Computed values

Compound & System & Functional & Remark & AIE [eV] & EA_ad [eV] & Vertical electron detachment energy of the anion [eV] \\
\hline
gaseous GaCl2(NEt2) & name: dichloro(diethylamido)gallium & ωB97M-V//ωB97X-D3(BJ) & not checked against measurements & 8.08 & 1.18 & 2.37 \\